{"formula": "Gd-substituted m-phase Hf0.5Zr0.5O2 (P21/c) with a Gd cation fraction of 12.5% and a compensating O-vacancy fraction of 3.12%", "case": "clamped to the polar phase's (001) plane at +2% biaxial strain, in its own lowest orientation, one quasi-random Hf14Zr14Gd4O62 cell", "xc": "r2SCAN+rVV10", "remark": "not checked against measurements", "pseudocubic short-axis length [Å]": 5.174, "intermediate-length cell edge in the pseudocubic setting [Å]": 5.189, "largest pseudocubic lattice parameter [Å]": 5.373}
{"formula": "adsorbate-free Ru(0001)", "case": "surface Ru atom (bonded to 9 Ru, and to S of the adsorbate; 0.1 Å above the adsorbate-free surface's top heavy atom; one of 2 alike) beside reacted SF4 (split into F3S (on Ru) and F (on Ru)), coverage 0.99 per nm²", "xc": "r2SCAN on r2SCAN+rVV10 geometries", "remark": "other products may be lower", "ground-state QTAIM charge of Ru [e]": 0.04, "Bader charge of Ru with the core hole (hole charge included) [e]": -0.26}
{"formula": "transition state of the gas-phase abstraction Ti(N(CH3)2)4 + CH3 → Ti(CH3NCH2)(N(CH3)2)3 + CH4", "case": "doublet path", "xc": "ωB97X-D3(BJ)", "length of the breaking C–H bond [Å]": 1.26, "Mayer bond order of the breaking C–H bond": 0.62, "forming C–H bond length [Å]": 1.48, "MBO(C···H) for the bond being formed": 0.42}
{"formula": "a free-standing (111) film of 4 cation layers cut from polar orthorhombic (Pca21) HfO2", "case": "polar axis c, with 1 × (F⁻ added on the positive face and O replaced by F on the negative face) per 45 Å² cell", "xc": "r2SCAN+rVV10", "remark": "not checked against measurements", "average bond length in cation layer 1 from the positive polar surface [Å]": 2.111, "average bond length in cation layer 2 from the positive polar surface [Å]": 2.129, "average bond length in cation layer 3 from the positive polar surface [Å]": 2.130, "average bond length in cation layer 4 from the positive polar surface [Å]": 2.106}
{"formula": "amorphous InGaZnO4 of low density (5.24 g/cm³)", "case": "In atom (bonded to 5 O and 1 H; to 6 O without the defect; 2.14 Å from the defect) at an O vacancy holding two H (charge 0; as two H on metals; the missing O was bonded to 2 In and 2 Zn; nearest metals In at 1.9 Å, In at 2.2 Å, Zn at 2.3 Å, Zn at 2.3 Å and Ga at 3.4 Å)", "xc": "HSE06 on r2SCAN geometries", "remark": "such values missed their lab check, which had only other elements; a learned potential made the glass", "¹¹⁵In quadrupolar coupling constant C_Q [MHz]": -257}
{"formula": "polar orthorhombic (Pca21) Hf0.5Zr0.5O2 with Ge on 3.12% of the cation sites and uncompensated vacancies on 1.56% of the O sites", "case": "stress-free, one quasi-random Zr16Hf15GeO63 cell", "xc": "r²SCAN", "remark": "not checked against measurements", "Hill bulk modulus, BH [GPa]": 197, "GH [GPa]": 105}
{"formula": "Cu2O(100) with 5.6×10¹⁴ cm⁻² bridging OH (copper native oxide model)", "case": "inhibitor layer of aniline (bound by aniline + OH* → C6H6N* + H2O), 1.43 nm² cell, 0.7 molecules per nm²", "xc": "r2SCAN+rVV10", "covered area fraction (van der Waals spheres)": 0.23, "widest opening diameter [Å]": 10.0, "average layer height above the surface, taken at the molecules' uppermost atoms [Å]": 3.8}
{"formula": "gas-phase reaction SiH2Me2 + HF → SiH2MeF + CH4", "xc": "CCSD(T)//PBE0-D3(BJ)", "reaction enthalpy ΔHr at T = 298 K [kJ mol⁻¹]": -138.8}
{"formula": "gas-phase dissociative ionization e⁻ + MoF5(NHMe) → MoF4(NHMe)⁺ + F + 2 e⁻", "xc": "ωB97M-V//ωB97X-D3(BJ)", "remark": "not checked against measurements", "0 K thermochemical threshold energy [eV]": 12.35}
{"formula": "bare W(110) versus amorphous Si3N4 with 4.3 NH2 and 4.3 NH per nm²", "case": "initial uptake of MoCl5 after the inhibitor N,N-dimethylaniline (100 Pa; a layer with a one-molecule gap in each cell wherever it stays), precursor at 10 Pa", "xc": "transition-state theory on optB88-vdW//r2SCAN+rVV10 (no better than guessing on published processes)", "remark": "r2SCAN+rVV10 missed its lab check on sticking probabilities; first steps on ideal surfaces, not a film's selectivity; one patch of a glass that a learned potential made; the slab has a lower form; this approach missed its lab check on selectivity; uptake on Si3N4 may be too high; uptake on W(110) may be too high", "decadic logarithm of the uptake rate ratio r(W(110))/r(Si3N4) at 250 °C": 0.0, "decadic logarithm of the uptake rate ratio r(W(110))/r(Si3N4) at 400 °C": 0.0, "decadic logarithm of the uptake rate ratio r(W(110))/r(Si3N4) at 550 °C": 0.4}
{"formula": "h-BN-like ZnO with 4.17% Be substitution on the cation sublattice, layers constrained to be planar", "case": "stress-free, one quasi-random Zn46Be2O48 cell", "xc": "r2SCAN+rVV10", "volume per cation [Å^3]": 22.09, "c/a": 1.327}
{"formula": "Sr2N (strontium subnitride)", "sg": "R-3m", "xc": "r2SCAN + Boltzmann transport with electron-phonon scattering", "remark": "this method missed its lab check; without dispersion, so weakly bound layers or chains may lie too far apart", "ρph along the a axis at 295 K [μΩ·cm]": 5.69, "c-axis phonon-limited resistivity at 295 K [μΩ·cm]": 93.7, "phonon-limited resistivity 3/Tr(σ) at 295 K [μΩ·cm]": 8.29, "carrier mean free path of the electrons at 295 K, as the ρλ product over the electron-phonon resistivity [nm]": 40.4}
{"formula": "amorphous SiO2 bearing 4.1 silicon-bound CH3 groups per square nanometer", "case": "C atom (in C6H10; bonded to 3 H and C; one of 2 alike) of reacted 3-hexyne (turned into C7H13 (with CH3 from the slab, on Si)), coverage 0.69 per nm²", "xc": "r2SCAN+rVV10", "remark": "one small patch, and a learned potential made the glass; other products may be lower", "r(C-H) [Å]": 1.09, "r(C-C) [Å]": 1.53, "vertical offset Δz from the highest non-H atom of the pre-adsorption surface [Å]": -1.0}
{"formula": "the reaction CH3CCHC* → CH2CCHC* + H* on Rh(111)", "xc": "rev-vdW-DF2", "r(C···H) of the scissile bond in the transition structure [Å]": 1.52, "transition-state imaginary-mode wavenumber with immobile slab atoms, sign dropped [cm⁻¹]": 846, "net QTAIM charge on the adsorbate in the transition state [e]": -0.44, "zero-point energy correction to the forward activation energy [eV]": -0.13}
{"formula": "gas-phase ion-pair formation e⁻ + Sn(OH)(dmamp) → Sn(OH)⁻ + dmamp⁺ (rearranged) + e⁻", "case": "dmamp: 1-dimethylamino-2-methyl-2-propoxo", "xc": "PBE0-D3(BJ)//ωB97X-D3(BJ)", "remark": "not checked against measurements", "0 K thermochemical threshold energy [eV]": 7.91}
{"formula": "loss of one N atom from adsorbed CH3N to the surface, forming CH3* and N*, on Si-terminated WSi2(112) in the tetragonal phase", "xc": "harmonic transition-state theory on r2SCAN+rVV10//rev-vdW-DF2", "remark": "the same calculation in rev-vdW-DF2 missed its lab check on barriers", "decadic logarithm of the forward rate coefficient in s⁻¹ at 200 °C": -7.5, "decadic logarithm of the forward rate coefficient in s⁻¹ at 300 °C": -3.7, "decadic logarithm of the forward rate coefficient in s⁻¹ at 400 °C": -1.0, "log10 of the reverse rate coefficient in s⁻¹ per surface site at 300 °C, for unit coverages of the reacting species": -13.1}
{"formula": "w-Al0.67Sc0.33N:La with La at 8.33% of cation sites", "case": "(0001) film at +2% biaxial strain, one quasi-random Al28Sc16La4N48 cell", "xc": "r2SCAN+rVV10", "remark": "not checked against measurements", "c-axis longitudinal acoustic velocity with piezoelectric stiffening [km s⁻¹]": 7.95}
{"formula": "H-free amorphous silicon oxycarbide with 9 at.% C (Si42C10O64 model)", "case": "one N2 molecule, at one cell's lowest site, centred 3.22 Å from the nearest atom of the undisturbed glass, closest contact N to O 3.04 Å, at rest", "xc": "r2SCAN+rVV10", "remark": "the glass is a bond-switching model; for the intact gas, which may also react with the glass", "Bader charge q_mol of the molecule [e]": -0.01, "molecular bond length [Å]": 1.112, "displacement of the most displaced atom of the amorphous host [Å]": 0.02, "strain energy of the glass network [eV]": 0.00}
{"formula": "pair of neutral Ga and Os atoms in vacuum", "case": "lowest electronic state found, relative to the separate atoms", "xc": "scalar-relativistic PBE0", "remark": "not checked against measurements", "E_int at R = 0.8 Å [eV]": 463.5, "E_int at R = 0.9 Å [eV]": 279.6}
{"formula": "Ga-doped rutile TiO2 (3 Ga on Ti sites and 1 on interstitial sites per 12 f.u.)", "case": "lowest arrangement found, stress-free, space group P1, the ideal rutile cell's axes a ≤ b", "xc": "PBEsol on r2SCAN+rVV10 geometries", "remark": "this method missed its lab check; the rutile cell can't hold a distortion that may lower it", "a-axis high-frequency permittivity ε∞": 5.97, "electronic dielectric constant ε∞ along b": 5.97, "electronic (ion-clamped) permittivity along c": 6.96}
{"formula": "gas-phase electron-impact dissociative ionization e + SnF2Br → SnFBr⁺ + F + 2e", "xc": "B2GP-PLYP-D3(BJ)//ωB97X-D3(BJ)", "remark": "not checked against measurements", "0 K thermochemical threshold energy [eV]": 12.85}
{"formula": "appearance of F⁺ from gaseous NbFCl2 under electron impact (co-products: NbCl2 + 2 e⁻)", "xc": "ωB97M-V//ωB97X-D3(BJ)", "remark": "not checked against measurements", "0 K thermochemical threshold energy [eV]": 23.30}
{"formula": "non-crystalline In–Ga–Zn oxide with [In]:[Ga]:[Zn] = 1:1:2", "case": "Zn atom (bonded to 5 O at 1.94 to 2.18 Å), defect-free, quenched sample 4", "xc": "HSE06 on r2SCAN geometries", "remark": "such values missed their lab check; a learned potential made the glass", "⁶⁷Zn NQCC (C_Q) [MHz]": -12.3}
{"formula": "clean tungsten (110) surface", "case": "reaction [C5H7O2]* + MoF6 → F* + [C5H7O2]MoF5* at a full inhibitor layer of acetylacetone (enol) (bound by Hacac → C5H7O2* + ½ H2; 2.7 per nm²), 1.48 nm² cell, gas at 10 Pa", "xc": "transition-state theory on r2SCAN+rVV10", "remark": "not checked against measurements; each molecule is taken to wait as the bound ion; from a constrained structure, not a true saddle; its electronic state is in doubt; the adsorbed precursor is ionized, so this holds only at about one per cell; the product can fall back, so it assumes a further step that takes 1 s; with estimated vibrations", "log10(net TOF / s⁻¹) at 250 °C, without competing reactions": -8.3, "log10(net TOF / s⁻¹) at 400 °C, without competing reactions": -8.3, "log10(net TOF / s⁻¹) at 550 °C, without competing reactions": -9.1}